Simulation summary

Formula, Case, Theory, Result
aqueous [Al(C4H5O6)(H2O)4]²⁺, "octahedral, singlet, ligand bound by 1 alcohol OH and 1 carboxyl O, protonated at alcohol O, carboxyl O and coordinated alcohol O; ligand, in any protonation state: L-tartrate", ωB97M-V/SMD//B3LYP-D4 with no outer waters, Wiberg bond order of the Al–O(carboxyl) bond 0.44; Wiberg bond order from Al to the ligand's alcohol OH 0.36; lowest Wiberg index between aluminum and an aqua ligand 0.36; highest Wiberg bond index (WBI) between Al and a coordinated water molecule 0.38
Al(C7H3NO4)(H2O)3⁺ (aq), "octahedral, singlet, ligand bound by 2 carboxyl O and 1 ring N; ligand, in any protonation state: dipicolinate", ωB97M-V/SMD//B3LYP-D4 with no outer waters, Wiberg bond order of the Al–O(carboxyl) bond 0.41; Al–N(ring) WBI 0.34; lowest Wiberg index between aluminum and an aqua ligand 0.36; highest Wiberg bond index (WBI) between Al and a coordinated water molecule 0.38